DFT results

- a 4-atom Ta cluster on Ru(0001), lowest heaped or upright form: r²SCAN+rVV10 shortest intracluster Ta–Ta distance 2.55 Å, min. distance to a surface ruthenium atom 2.52 Å, Σq_Bader over the cluster atoms 2.11 e, Hirshfeld net spin population N↑ − N↓ of the cluster 1.1 μ_B, cluster–substrate binding energy excluding the relaxation of the detached cluster (positive = bound) 15.70 eV
- isolated Bi adatom on an unsupported InSe monolayer: HSE06 (remark: the spin is unsure; such sites, shapes and spins missed their lab check) total spin moment, charge state -1 2 μ_B
- unsupported (110) nanosheet comprising 8 cationic layers of t-Hf₀.₅Zr₀.₅O₂ (P42/nmc), indexed with a = 3.6 Å, b = 3.6 Å, c = 5.2 Å, Hf and Zr on alternating planes, each surface with 2 × (2 F in place of one O) per 26 Å²: HSE06 on r²SCAN+rVV10 geometries (remark: this method missed its lab check; it may have no barrier to the lower form; only metastable; the k-mesh can miss a band edge) ionisation energy from the bulk band edge (face with the higher vacuum level) 9.04 eV, ionisation energy I from bulk E_v at the face with lower E_vac 8.96 eV
- amorphous In2O3, In atom (bonded to 6 O; to 5 O without the defect; 2.89 Å from the defect) at interstitial H (charge +1; as a hydroxyl; nearest metals In at 2.4 Å, In at 2.4 Å, In at 2.8 Å, In at 2.9 Å and In at 3.3 Å): r²SCAN (remark: not checked against measurements; a learned potential made the glass; without the cell's charged background, about 0.2 eV higher per unit of positive charge; with the core hole its sign may differ) In 1s XPS binding energy shift (initial-state approximation) referenced to the mean of all In sites in the defect-free film 0.01 eV, In 1s binding energy shift in the initial-state approximation, relative to the same atom without the defect -0.05 eV
- tetragonal ZrO₂:La,Nb (P42/nmc, 6.25% La and 6.25% Nb relative to all cations), zero stress, one Zr₂₈La₂Nb₂O₆₄ special quasirandom structure (SQS): LDA (remark: not checked against measurements) average high-frequency dielectric constant ε_∞ 5.63
- adsorbed Al(Me-amd)(C₂H₅)₂ on CoAl(110) with Al/Co termination, Me-amd: N,N'-dimethylacetamidinate: optB88-vdW//rev-vdW-DF2 (remark: the same calculation in rev-vdW-DF2 missed its lab check on binding energies) adsorption free energy in the harmonic approximation at 200 °C and 10 Pa -0.25 eV, adsorption free energy in the harmonic approximation at 300 °C and 10 Pa 0.10 eV, adsorption free energy in the harmonic approximation at 400 °C and 10 Pa 0.45 eV
- the aqueous equilibrium [Al(H2O)6]³⁺ + C5H7O2⁻ ⇌ [Al(C5H7O2)(H2O)4]²⁺ + 2 H2O, ligand, in any protonation state: acetylacetonate: LC-ωPBE-D3(BJ)/SMD//B3LYP-D4 with no outer waters (remark: the same calculation in ωB97M-V/SMD missed its lab check; the method's mean absolute error on like measurements is 8.8 log units) log₁₀ K_bind (25 °C) 25.1
- Ru(CH3C(O)CC(CH3)O)(acac) adsorbed on Al-terminated RuAl(100), acac: acetylacetonate: optB88-vdW//rev-vdW-DF2 (remark: the same calculation in rev-vdW-DF2 missed its lab check) formation energy referenced to solid Ru and gas-phase CH₄, H₂O and H₂ 5.87 eV
- pair of neutral Si and Mo atoms in vacuum, lowest-lying state found, measured from the free-atom dissociation limit: scalar-relativistic Hartree-Fock (remark: not checked against measurements) pair interaction energy at an interatomic distance of 0.5 Å 1135.8 eV, pair interaction energy at an interatomic distance of 0.6 Å 644.1 eV, pair interaction energy at an interatomic distance of 0.7 Å 398.2 eV, pair interaction energy at an interatomic distance of 0.8 Å 258.2 eV, pair interaction energy at an interatomic distance of 0.9 Å 169.4 eV, pair interaction energy at an interatomic distance of 1 Å 110.6 eV
- B at the coincidence interface of Ru(0001) with N-terminated WC-type TaN(0001), substituting for Ru 1.5 Å from the interface plane, one solute atom per 1.01 nm², matched at 16:13 surface cells, rotated by 13.9°, TaN strained by 2.2% and 2.2%: r²SCAN (remark: not checked against measurements; an idealized interface, with no sites tried inside the TaN) ΔE_seg from a bulk Ru interstitial site (negative = attractive) -0.42 eV
- SOCl₂ adsorbate on the (0001) surface of α-quartz SiO₂ with a geminal silanol coverage of 9.7 per nm², molecularly adsorbed at 0.70 per nm²: r²SCAN+rVV10 (remark: this method missed its lab check) energy of adsorption, negative when adsorption is favorable -0.39 eV
- gas-phase electron-impact dissociative ionization e + OsOF₃ → OsOF₂⁺ + F + 2e: B2GP-PLYP-D3(BJ)//ωB97X-D3(BJ) (remark: not checked against measurements) E_th (thermochemical, 0 K) 13.41 eV